Simulation summary

optB88-vdW//rev-vdW-DF2 run on reaction Ru(dmbd)(CO)3* → Ru(CH3C(CH2)C(CH2)CH2)(CO)3* + H* on Ru(10-15) precovered with 11.8 H per nm², 1.69 nm² cell, dmbd: 2,3-dimethylbutadiene (remark: the same calculation in rev-vdW-DF2 missed its lab check on clean surfaces' barriers; the clean surface was searched harder than the layer; it binds differently on the clean surface) finished: ETS(covered) − ETS(clean), both relative to the gas phase = 3.37 eV
r²SCAN+rVV10//rev-vdW-DF2 run on reaction RhCp(CO)2* → Rh(CO)2* + (Cp)* on Rh(211) precovered with 7.3 CO per nm², 1.78 nm² surface supercell (remark: the same calculation in rev-vdW-DF2 missed its lab check on clean surfaces' barriers; the barrier may be too high, as the path starts above the reactants' lowest state; the slab's lower magnetic state isn't used; the clean surface's value is doubtful) finished: ETS(covered) − ETS(clean), both relative to the gas phase = 1.66 eV
rev-vdW-DF2 run on reaction MoH2Cp2* + H* → MoHCp2* + H2* on Mo(110) precovered with 11.4 H per nm², 1.75 nm² surface supercell (remark: this method missed its lab check on clean surfaces' barriers; the barrier may be far too high, as the path may not begin at the reactant's lowest pose; the clean surface was searched harder than the layer; the clean surface's cell may differ in width; the clean surface's value is doubtful) finished: ETS(covered) − ETS(clean), both relative to the gas phase = 1.30 eV
rev-vdW-DF2 run on the reaction H2* → 2 H* on Ir(111) precovered with 1.2 (Cp) per nm², 1.61 nm² cell (remark: this method missed its lab check on clean surfaces' barriers; the saddle is mainly another motion than the bond's breaking; the clean surface's cell may differ in width; the clean surface's value is doubtful) finished: ETS(covered) − ETS(clean), both relative to the gas phase = 0.07 eV